one Cs atom on free-standing pristine monolayer 1H-WS2 | rev-vdW-DF2 on r2SCAN+rVV10 geometries (remark: the same calculation in r2SCAN+rVV10 missed its lab check) | binding strength at the deepest site, measured from the isolated atom (positive if bound) 1.40 eV | saddle-point energy for passing through, measured from the free-atom limit 13.36 eV
gaseous CrO, name: chromium monoxide | ωB97M-V without VV10//ωB97X-D3(BJ) (remark: not checked against measurements) | average static electronic dipole polarizability 9.57 Å³
Al(110) surface carrying 8.9 adsorbed chlorine atoms per nm², with no termination before adsorption, 0.90 nm² supercell | r2SCAN+rVV10 (remark: a rebuilt layer, which a real surface needn't reach; from a provisional projection) | average back-bond ICOHP to Al before surface modification (bonds that stay intact, surface Al that receives 1 added Cl) -2.17 eV | back-bond strength as mean ICOHP after modification, intact Al–Al bonds of surface Al bonded to 1 added Cl -2.13 eV
amorphous indium gallium zinc oxide with an atomic ratio of In:Ga:Zn = 1:3:2, hydroxyl's O at interstitial H (charge +1) | LAK with a full core hole on r2SCAN geometries (remark: such values missed their lab check; a learned potential made the glass) | O K-edge absorption centroid shift relative to the same atom without the defect, averaged over 16 sites 0.90 eV | change in centroid energy of an atom's O K-edge absorption on introducing the defect, lowest of 16 sites 0.60 eV | shift in the centre of gravity of the O K-edge absorption with respect to the same atom in the absence of the defect, maximum across 16 sites 1.31 eV | spread (1 s.d.) of the shift in the centre of gravity of the O K-edge absorption among 16 sites 0.21 eV
organosilica glass (SiCOH) with equimolar CH3 and Si (model composition Si22C22O33H66), reaction Si-CH3 + HCl → Si-Cl + CH4 of one molecule with one Si-CH3 bond, scissile bond of 1.85 Å chosen to give a low-energy transition structure, attacked Si center bearing 2 O and 2 C, departing C bearing 3 H and 1 Si, angled 111°, 111° and 113° from that bond | r2SCAN on r2SCAN+rVV10 geometries (remark: barely checked against measurements; the glass is a bond-switching model; probably about 0.2 eV too low, to judge by coupled cluster on molecules) | transition-state energy relative to the gas-phase molecule and pristine glass 1.40 eV | transition-state energy above the molecule's lowest state beside the bond 1.52 eV
amorphous InGaZnO4, Ga atom (bonded to 4 O; 3.72 Å from the defect) at an O vacancy (charge 0; the missing O was bonded to 1 Ga and 3 Zn; nearest metals Ga at 1.5 Å, Zn at 1.5 Å, Zn at 2.6 Å, Zn at 2.7 Å and Ga at 3.6 Å) | LAK on r2SCAN geometries (remark: such values missed their lab check; a learned potential made the glass) | C_Q(⁷¹Ga) 8.7 MHz
(C2H5)C5H5(a) → (C2H5)C5H4(a) + H(a) on ruthenium (10-11), EtCpH: 1-ethylcyclopentadiene | harmonic transition-state theory on RPBE//rev-vdW-DF2 | log₁₀ of the forward rate constant kf (s⁻¹) at 200 °C 13.0 | log₁₀ of the forward rate constant kf (s⁻¹) at 300 °C 13.1 | log₁₀ of the forward rate constant kf (s⁻¹) at 400 °C 13.1 | log10 of the backward rate constant in site⁻¹ s⁻¹ at 300 °C and unit coverages 6.8 | log10 γ at 300 °C, γ = reaction probability per gas-surface collision 0.0
amorphous indium gallium zinc oxide with an atomic ratio of In:Ga:Zn = 3:1:2, In atom (bonded to 4 O; 3.66 Å from the defect) at interstitial H (charge -1; as H on metal; nearest metals Zn at 1.7 Å, Ga at 1.8 Å, In at 2.6 Å, Ga at 3.2 Å and Zn at 3.2 Å) | r2SCAN (remark: not checked against measurements; a learned potential made the glass; usually not the lowest form at this charge; without the cell's charged background, about 0.2 eV higher per unit of positive charge; with the core hole its sign may differ) | initial-state In 1s core-level binding energy shift relative to the In average in the defect-free film -0.08 eV | defect-induced initial-state shift in the In 1s binding energy of the same atom -0.17 eV
gas-phase dissociative ionization e⁻ + GaMe(O2CH) → Ga(O2CH) + CH3⁺ + 2 e⁻ | r2SCAN-D4//ωB97X-D3(BJ) (remark: not checked against measurements) | reaction threshold energy from thermochemistry at 0 K 11.24 eV
amorphous indium gallium zinc oxide with an atomic ratio of In:Ga:Zn = 3:2:1, O atom (bonded to 2 In and 1 Ga; 3.68 Å from the defect) at interstitial H (charge +1; as a hydroxyl; nearest metals In at 2.5 Å, In at 2.7 Å, In at 2.7 Å, In at 2.9 Å and Ga at 2.9 Å) | HSE06 on r2SCAN geometries (remark: such values missed their lab check; a learned potential made the glass) | C_Q (e²qQ/h) of ¹⁷O 6.03 MHz
single Cs adatom on suspended graphene with a tetravacancy made by removing one C atom and its three neighbours, each of its 6 edge atoms terminated by one H, adatom binding site, substrate supercell of 74 atoms | r2SCAN+rVV10 | adatom-side work function 3.11 eV
silicon-I, interstitial chromium complexed with substitutional aluminum, charge 0, spin 5/2, about C3v symmetry, nucleus: Si with 4 Si at 2.36 Å, 4.53 Å from the atom with the most spin, mean of 3 alike | HSE06 (remark: the isotropic part lacks core polarization) | eigenvalue of A(²⁹Si) closest to zero -2.36 MHz | intermediate-magnitude principal value of the ²⁹Si hyperfine tensor -2.51 MHz | ²⁹Si A-tensor eigenvalue of greatest magnitude -3.02 MHz
monoclinic zirconia (P2_1/c, #14), interstitial manganese | HSE06 (remark: a lower state may be missing; less sure for a partly filled d or f shell; the host's gap may be too narrow; this method missed its lab check) | E(3+/2+) - E_VBM 2.32 eV | E_CBM - E(3+/2+) 2.95 eV | E(2+/1+) - E_VBM 4.03 eV | E_CBM - E(2+/1+) 1.24 eV
a-HfO2, reaction Hf-O + CH3OH → Hf-OCH3 + H-O of one molecule with one Hf-O bond, attack on Hf bonded to 8 O, cleaving one typical 2.2 Å bond to O that links 3 Hf, at 103° and 144° to that bond | r2SCAN on r2SCAN+rVV10 geometries (remark: the same calculation in r2SCAN+rVV10 missed its lab check on reaction energies; a learned potential made the glass; other bonds change too; the search is unsure in glasses with a metal; the attacked bond doesn't fully break) | reaction energy relative to the gas-phase molecule and the pristine glass (negative = exothermic) 3.73 eV
amorphous In-Ga-Zn oxide (In:Ga:Zn = 2:1:2), O atom (bonded to 3 In and 1 Ga; 3.69 Å from the defect) at interstitial H (charge +1; as a hydroxyl; nearest metals In at 2.6 Å, Zn at 2.7 Å, In at 2.7 Å, In at 2.7 Å and In at 2.8 Å) | LAK on r2SCAN geometries (remark: such values missed their lab check; a learned potential made the glass) | C_Q (e²qQ/h) of ¹⁷O 3.50 MHz
NH2/NH3-terminated AlN(0001), with NH2 on 3/4 and NH3 on 1/4 of the topmost Al atoms, reaction Ru(acac)2(CO)2 → Ru(acac)2(CO)* + CO (Ru(acac)2(CO)2 = bis(acetylacetonato)dicarbonylruthenium), cell footprint 1.00 nm², gas pressure set to 10 Pa | transition-state theory on rev-vdW-DF2//r2SCAN+rVV10 (remark: this method missed its lab check on sticking probabilities; crowded by its periodic images; the polar slab has an unscreened field; with estimated vibrations) | log10 of the rate constant from the adsorbed state in s⁻¹ at 250 °C -9.7
3-atom aluminum cluster on the (100) surface of copper, most stable configuration found, no reaction with the surface | PBEsol (remark: the same calculation in r2SCAN+rVV10 missed its lab check) | energy per atom to break the cluster up completely into isolated adatoms on the surface 0.12 eV | E_(N−1) + E1 − EN (adsorbed clusters and isolated adatom) 0.23 eV | ΔE per atom relative to bulk metal -0.16 eV | binding energy per atom relative to free atoms (positive = bound) 3.96 eV
the first transition state in the aqueous cleavage of the Si-Br bond of Si(SiH3)3-Br (a cluster model of silicon after a halogen's etch) by H3PO4, 3 further explicit waters, etchant at 1 mol/L, associative path; at this point: Si-O forms | B3LYP-D4/C-PCM | interatomic distance r(Si-Br) for the bond to the departing group 2.479 Å | imaginary frequency magnitude 58 cm-1 | d(Si–O) of the forming bond 2.216 Å | angle between the incoming and leaving groups at the reaction center 176 degrees
vapor-phase elimination of atomic F from InHF2 to give InHF | r2SCAN-D4//ωB97X-D3(BJ) (remark: not checked against measurements) | BDE(0 K) 4.69 eV
an isolated pair of neutral Nb and Hg atoms, lowest electronic state found, relative to the separate atoms | scalar-relativistic CCSD(T) (remark: not checked against measurements) | pair potential V(r) at r = 0.35 Å 10984.9 eV | pair potential V(r) at r = 0.9 Å 437.0 eV | pair potential V(r) at r = 1 Å 271.4 eV | pair potential V(r) at r = 1.1 Å 173.3 eV | pair potential V(r) at r = 1.2 Å 113.0 eV | pair potential V(r) at r = 1.3 Å 74.93 eV
gaseous SiMe2F2, name: difluorodimethylsilane | ωB97M-V without VV10//ωB97X-D3(BJ) (remark: not checked against measurements) | average static electronic dipole polarizability 7.29 Å³
gaseous TaCl4(OH), name: tetrachloro(hydroxo)tantalum | binary-encounter-Bethe (BEB) theory on Hartree-Fock orbitals with an ωB97M-V threshold (remark: not checked against measurements; Hartree-Fock's electronic state may differ from DFT's) | peak electron-impact TICS 16.8 Å² | electron kinetic energy at the ionisation cross-section peak (E_peak) 76 eV
ordered Hf0.5Zr0.5O2 (Pc, #7), interstitial nitrogen, polar orthorhombic phase, Hf and Zr in alternate (001) planes, charge 0, spin 1/2, about C1 symmetry, nucleus: O with 1 N at 1.34 Å, 2 Zr at 2.10 to 2.16 Å and 1 Hf at 2.74 Å, 1.34 Å from the atom with the most spin | HSE06 | a_iso(¹⁷O) -19.2 MHz | b(¹⁷O) in A∥ = a + 2b -33.9 MHz | nuclear quadrupole coupling constant of ¹⁷O -9.68 MHz | asymmetry parameter of the electric-field-gradient (EFG) tensor 0.39 | ∫(ρ↑ − ρ↓) dV over the atom's Voronoi cell 0.185 electrons | PAW-sphere s spin population of the atom 0.003 electrons
Mo(PF3)6 (g) + 18 CH3CH(CH3)OH (g) = Mo (s) + 18 CH3C(CH3)O (g) + 6 PH3 (g) + 18 HF (g) | ωB97M(2) with measured sublimation enthalpies (remark: the same calculation in ωB97M-V missed its lab check) | ΔH(298 K) of reaction 22.47 eV